LuZrFeGe2 (C2/m) | r²SCAN+rVV10 | density of states within about 0.2 eV of the Fermi level: 0.606 states/eV per atom
ZrTe2 (P63mc), +1.2% uniaxial strain along [11-20] | r²SCAN+D3(BJ) | density of states within about 0.2 eV of the Fermi level: 0.240 states/eV per atom | energy relative to the unstrained cell: 0.961 meV/atom | uniaxial stress, positive in tension: 0.831 GPa
Ru₇Mn₃ (P3m1, No. 156), with the lattice vectors of Fe₇Mn₃ | DFT-r2SCAN | density of states within about 0.2 eV of the Fermi level: 0.713 states/eV per atom
CaAl2Sb (P4/mmm) | DFT-r2SCAN | density of states within about 0.2 eV of the Fermi level: 0.422 states/eV per atom
RuFe₂ZnC (P4/mmm, No. 123), pressure: 10 GPa | TM | density of states within about 0.2 eV of the Fermi level: 0.614 states/eV per atom | spin polarisation near the Fermi level: -49.22 % | largest spin moment on one atom: 1.896 μB
Ca4RhGa3 (Pmm2) | LAK | density of states within about 0.2 eV of the Fermi level: 0.533 states/eV per atom
RhCu7 (P-6m2), at 10 GPa | DFT-r2SCAN | density of states within about 0.2 eV of the Fermi level: 0.356 states/eV per atom
TiWPt₂Al₄ (Pmm2, No. 25), -2% (001) biaxial strain | DFT-PBEsol | density of states within about 0.2 eV of the Fermi level: 0.512 states/eV per atom | energy relative to the unstrained cell: 11.53 meV/atom | mean in-plane stress, positive in tension: -6.346 GPa
Ca₂LaInSi (I4mm, No. 107) | r²SCAN+rVV10 | density of states within about 0.2 eV of the Fermi level: 0.945 states/eV per atom
YCrRh₆ (P4/mmm, No. 123) | DFT-PBEsol | density of states within about 0.2 eV of the Fermi level: 0.860 states/eV per atom | shear modulus (Hill average): 117.3 GPa | Young's modulus (Hill average): 299.3 GPa | elastic constant C11: 349.4 GPa | elastic constant C12: 174.2 GPa | elastic constant C13: 158.4 GPa
NbW₅Mo (Fmm2, No. 42), +2% biaxial strain parallel to (010), zero out-of-plane strain | DFT-PBEsol | density of states within about 0.2 eV of the Fermi level: 0.448 states/eV per atom | energy relative to the unstrained cell: 25.59 meV/atom | mean in-plane stress, positive in tension: 12.29 GPa
Sc₃C₂ (R3̄m, No. 166), pressure: 15 GPa | SCAN+rVV10 | density of states within about 0.2 eV of the Fermi level: 0.440 states/eV per atom
Mn₃Fe₂Ni₂ (R3m, No. 160) | optPBE-vdW | density of states within about 0.2 eV of the Fermi level: 1.588 states/eV per atom
Au₄AgGa (Cmmm, No. 65) | DFT-HSE06 (remark: doubtful: the k-mesh, or the interpolation on it, may be too coarse) | density of states within about 0.2 eV of the Fermi level: 0.227 states/eV per atom
Zr2Co4MgZn (Amm2) | DFT-PBEsol | density of states within about 0.2 eV of the Fermi level: 0.545 states/eV per atom
TiMnFePt (F4̄3m, No. 216), +0.75% (001) biaxial strain | rVV10 | density of states within about 0.2 eV of the Fermi level: 0.499 states/eV per atom | mean Fermi velocity: 2.939 10⁵ m/s | spin polarisation near the Fermi level: 45.62 % | largest spin moment on one atom: 3.366 μB | magnetocrystalline anisotropy (positive for an easy axis): -0.012 meV/atom | magnetocrystalline anisotropy per volume (positive for an easy axis): -0.131 MJ/m³
ZrCuGe (P4/nmm, No. 129) | vdW-DF2 | density of states within about 0.2 eV of the Fermi level: 0.398 states/eV per atom
MgAuSb (F4̄3m, No. 216), +2% biaxial strain parallel to (001), zero out-of-plane strain | DFT-PBEsol | density of states within about 0.2 eV of the Fermi level: 0.194 states/eV per atom | mean Fermi velocity: 7.142 10⁵ m/s | energy relative to the unstrained cell: 9.042 meV/atom | mean in-plane stress, positive in tension: 3.051 GPa
ZrPtSe₂Te₂ (P3̄m1, No. 164) | rev-vdW-DF2 | density of states within about 0.2 eV of the Fermi level: 0.247 states/eV per atom
Ti2Pt6B (Fm-3m) | TPSS | density of states within about 0.2 eV of the Fermi level: 1.272 states/eV per atom | spin polarisation near the Fermi level: 63.74 % | largest spin moment on one atom: 0.869 μB
HfZrNbSb (I4/mmm), on the lattice of ZrTiNbSb | DFT-PBEsol | density of states within about 0.2 eV of the Fermi level: 0.580 states/eV per atom
Sn₂Si₄GeC (Pm, No. 6), pressure: 3 GPa | DFT-PBEsol | density of states within about 0.2 eV of the Fermi level: 0.135 states/eV per atom
Ta3TiC2Si2 (P3m1) | DFT-PBEsol | density of states within about 0.2 eV of the Fermi level: 0.411 states/eV per atom | shear modulus (Hill average): 99.99 GPa | Young's modulus (Hill average): 260.2 GPa | elastic constant C11: 288.5 GPa | elastic constant C12: 161.4 GPa | elastic constant C13: 184.5 GPa
BaMg2Cd3 (P4/mmm), on the lattice of BaMg2Au3 | DFT-PBEsol | density of states within about 0.2 eV of the Fermi level: 0.409 states/eV per atom